crystal, space group, functional, auxiliary-field quantum Monte Carlo correction to the cohesive energy [eV atom⁻¹]
tetragonal indium arsenate (InAsO4), "I41/a, #88", AFQMC on cohesion (against r2SCAN), 0.06